First-principles data

Within PBEsol (partly with r2SCAN force constants) + T-matrix and Boltzmann transport, Al on Si's site in 3C-SiC (space group F-43m) (charge -1, no free-carrier scattering, 1e20 defects/cm³) (remark: the same calculation in r2SCAN missed its lab check on dopants that give free carriers; the defect's scattering is probably a little low) is found to have a lattice thermal conductivity at 200 K of 741 W/(m K), a lattice thermal conductivity at 400 K of 287 W/(m K) and a lattice thermal conductivity at 600 K of 178 W/(m K).